BaSrZr2O6 [P4/mmm] was studied in PBE (remark: doubtful: it includes the strain energy of another functional's geometry), where its energy relative to the Amm2 order equals 2.236 meV/atom.